Q: What does BEEF-vdW give for monoclinic Ti2V4MoWSi4 (Cm, monoclinic)?
A: The density of states N(E) averaged over approximately EF ± 0.4 eV is 0.753 states/eV per atom and the ΔE_mix vs. Amm2 TiV2WSi2 and Amm2 TiV2MoSi2 is 0.129 meV atom⁻¹.

Task: estimate the r²SCAN+rVV10 result for Cr3N (P6322).
Answer: computed Eg 0.0 eV

Q: What does DFT (LDA) give for a (010) slab of orthorhombic Cu2O3 (Fdd2, orthorhombic) (14.9 Å thick) (remark: doubtful: the gap is so narrow that the bands may be crossed or inverted)?
A: The computed Eg^dir is 0.159 eV.

Experiment gives K2Cu2GeS4 (monoclinic) a band gap of 2.3 eV (single crystal).
Task: estimate the DFT-HSE06 result for monoclinic K2Cu2GeS4 (P2/c, monoclinic).
Answer: computed max. energy gap near EF 2.652 eV and computed HOMO-LUMO gap 2.652 eV

Task: estimate the r²SCAN-L result for a neutral zirconium self-interstitial in monoclinic Zr2TaC2 (C2/c, monoclinic) (calculated in a cell of 30 atoms).
Answer: density of states N(E) averaged over approximately EF ± 0.4 eV 0.375 states/eV per atom

Task: estimate the DFT-r2SCAN result for a (010) slab of monoclinic Sc6Te3SeS2 (C2/m, monoclinic) (17.4 Å thick).
Answer: workfunction 3.1 eV

Q: What does DFT-PBEsol give for hexagonal Ti4InGeC2 (P-6m2, hexagonal)?
A: The density of states N(E) averaged over approximately EF ± 0.2 eV is 0.397 states/eV per atom, the Hill shear modulus is 111.0 GPa, the isotropic Young's modulus in the Voigt–Reuss–Hill (VRH) scheme is 267.9 GPa, the C11 is 307.0 GPa, the C12 is 81.45 GPa and the C13 is 76.51 GPa.

Task: estimate the PBEsol+D3(BJ) result for tetragonal CdIn2SnP4 (I-42m, tetragonal).
Answer: computed Eg 0.6 eV